Computed values

Q: What does PBE give for the (100) facet of ThCr2Si2-type BaPd2As2 (6.8 Å film)?
A: The density of states within about 0.2 eV of the Fermi level is 0.584 states/eV per atom.

Q: What does LDA give for Fe [Fm-3m] (remark: doubtful)?
A: The density of states within about 0.2 eV of the Fermi level is 1.568 states/eV per atom and the mean Fermi velocity is 3.869 10⁵ m/s.

Task: estimate the PBE result for TaTiO4 [#65].
Answer: density of states within about 0.2 eV of the Fermi level 0.522 states/eV per atom, spin polarisation near the Fermi level 58.89 % and largest spin moment on one atom 0.400 μB

Task: estimate the PBEsol result for the (001) facet of MoCrSi2 [#4] (14.1 Å film).
Answer: density of states within about 0.2 eV of the Fermi level 0.854 states/eV per atom

Q: What does AM05 give for the (10-10) facet of C14 Laves phase Mg2Cu3Si (4.3 Å film) (remark: doubtful)?
A: The density of states within about 0.2 eV of the Fermi level is 0.459 states/eV per atom.

Task: estimate the PBE result for C40 TaSi2.
Answer: density of states within about 0.2 eV of the Fermi level 0.368 states/eV per atom

Q: What does LDA give for FeB-type TiSi [Pnma]?
A: The density of states within about 0.2 eV of the Fermi level is 0.321 states/eV per atom.

Task: estimate the PBEsol result for the (10-11) facet of GeSb2Te4 [#166] (11.0 Å film) (remark: doubtful).
Answer: density of states within about 0.2 eV of the Fermi level 0.295 states/eV per atom

Q: What does r²SCAN give for a (001) surface slab of PdSi (about 12 Å thick, with Ge for the outermost Si)?
A: The density of states within about 0.2 eV of the Fermi level is 0.364 states/eV per atom.

Q: What does RPBE give for the (111) facet of fluorite-type PtAl2 [#225] (10.2 Å film)?
A: The density of states within about 0.2 eV of the Fermi level is 0.423 states/eV per atom.

Task: estimate the MS2 result for a sheet of TiSSe [P3m1] (2 layers).
Answer: density of states within about 0.2 eV of the Fermi level 0.190 states/eV per atom

Task: estimate the PBEsol result for the (0001) facet of LiAg2 [#164] (6.8 Å film).
Answer: density of states within about 0.2 eV of the Fermi level 0.319 states/eV per atom

Q: What does PBE give for the (100) facet of AuGa [#62] (6.2 Å film)?
A: The density of states within about 0.2 eV of the Fermi level is 0.363 states/eV per atom.

Task: estimate the r²SCAN result for the (010) surface of CoPtSi2 [Pmc21] (11.8 Å film).
Answer: density of states within about 0.2 eV of the Fermi level 0.293 states/eV per atom

Q: What does rVV10 give for the (11-20) surface of Zr2CN [R-3m] (9.9 Å film)?
A: The density of states within about 0.2 eV of the Fermi level is 0.419 states/eV per atom.

Q: What does LDA give for Ti2CN [#166]?
A: The density of states within about 0.2 eV of the Fermi level is 0.317 states/eV per atom and the mean Fermi velocity is 6.195 10⁵ m/s.

Task: estimate the PBE result for the (110) facet of CSi4 [#12] (9.5 Å film).
Answer: density of states within about 0.2 eV of the Fermi level 0.256 states/eV per atom

Task: estimate the PBE result for NaHg [#63].
Answer: density of states within about 0.2 eV of the Fermi level 0.392 states/eV per atom

Q: What does PBEsol give for a (100) film of Li2VAlO4 (about 10 Å thick (on the ordered crystal's own axes), with Cr for the outermost V)?
A: The density of states within about 0.2 eV of the Fermi level is 0.283 states/eV per atom, the spin polarisation near the Fermi level is 100 % and the largest spin moment on one atom is 2.547 μB.

Q: What does r²SCAN give for the (010) facet of HfTiSi4 [#38] (7.2 Å film)?
A: The density of states within about 0.2 eV of the Fermi level is 0.600 states/eV per atom.

Task: estimate the WC result for the (110) facet of CoFe [#67] (9.1 Å film).
Answer: density of states within about 0.2 eV of the Fermi level 0.967 states/eV per atom, spin polarisation near the Fermi level -60.49 % and largest spin moment on one atom 2.910 μB

Q: What does r²SCAN give for TaP [#187]?
A: The density of states within about 0.2 eV of the Fermi level is 0.135 states/eV per atom.

Task: estimate the PBE+D3(BJ) result for a 2D slab of Ta2SSe3 [#160] (2 layers).
Answer: density of states within about 0.2 eV of the Fermi level 0.756 states/eV per atom

Q: What does LDA give for the (100) surface of CaPd2Si2 [I4/mmm] (6.2 Å film) (remark: doubtful)?
A: The density of states within about 0.2 eV of the Fermi level is 0.591 states/eV per atom.